Computed values

Within GGA-PBE, Ti3PO2 in Cmcm is found to have a shear modulus of 79 GPa and a Young's modulus of 206 GPa.